Na2In3SnPb2 (space group Pmmm) / PBE+D3(BJ) (remark: doubtful: it includes the strain energy of another functional's geometry) / excess enthalpy over a mechanical mixture of Pmmm Na₂In₃Pb₃ and Pmmm Na₂In₃Sn₃ 2.075 meV atom⁻¹